Calculated properties

1. rock-salt hafnium(III) nitride (001) surface (space group Fm-3m, no. 225), film 11.3 angstroms in thickness: PBEsol nearest-neighbor distance averaged over all atoms 2.208 Å, film thickness t from the outermost nuclear positions 9.159 Å, minimum atomic pair distance r_min 2.144 Å
2. Sb2SeTe2 (space group P1, no. 1), substitutional bromine impurity at the tellurium site (site 2 of 4), 1/12 substitution: PET-MAD-S 1.6 (machine-learned potential) (remark: doubtful: it includes the strain energy of another functional's geometry) ΔE_sub -0.50 eV
3. InAlMg2P2O10 (space group P21, no. 4), neutral oxygen vacancy (site 5 of 10), 32-site supercell, all Δμ = 0 relative to the elemental phases: PBEsol formation energy 4.97 eV
4. TeSe (space group P2, no. 3): LDA (remark: doubtful) enthalpy of mixing ΔH_mix with respect to pure P3121 tellurium and P3121 selenium 8.677 meV/atom
5. α-GeTe (space group R3m), (11-20) surface, 12.5 Å film: SevenNet-l3i5 (machine-learned potential) γ_surf 0.32 J/m²
6. WSSe (space group Pm, no. 6), sheet, layer count 1: SevenNet-l3i5+D3(BJ) (machine-learned potential) cleavage energy Ecl 0.54 J/m²
7. Hf3Ge2 (100) surface (space group P4/mbm, no. 127), film 7.1 angstroms in thickness: rev-vdW-DF2 electron work function 4.10 eV
8. rutile MoO2 (space group P42/mnm), (100) surface, 4.7 Å film: LDA magnetization M 0.24 Bohr magnetons per atom
9. Cu5Au2 (space group C2/m, no. 12): PET-OMat-S (machine-learned potential) lowest zone-center optical phonon frequency (negative if imaginary) 62.03 cm⁻¹
10. Ni6AuCu2Sn3 (space group P-3m1): MACE-MPA-0 (machine-learned potential) elastic tensor component C44 28.91 GPa, ν_VRH 0.416, longitudinal sound velocity vl (polycrystalline) 4.285 km s⁻¹, transverse elastic wave velocity in the polycrystal 1.622 km s⁻¹, elastic Debye temperature θD 228.1 K
11. Ga4Li4Si3Ge (space group P-43m, no. 215): PET-OMat-S (machine-learned potential) E_f -0.18 eV atom⁻¹
12. AlYLiSi2 (100) surface (space group Imm2, no. 44), film 6.0 angstroms in thickness: PBE γ_surf 1.05 J/m²